Formula & Symmetry & Case & Method & ⟨δ$_{iso}$(⁷¹Ga)⟩ [ppm] & Ω$_{max}$(⁷¹Ga) [ppm] \\
\hline
orthorhombic Ga$_2$SiO$_5$ & Pnnm, orthorhombic & element: Ga & GIPAW in r2SCAN-L, on the structure from r2SCAN & 74 & 187 \\
hexagonal Hf$_2$Ga$_2$NaN$_5$ & P6$_3$mc, hexagonal & element: Ga & GIPAW in r2SCAN-L, on the structure from r2SCAN & 296 & 242 \\